Calculated properties

Task: estimate the DFT-PBEsol result for NbTiSi4 (C2/m).
Answer: calculated band gap Eg 0.00 eV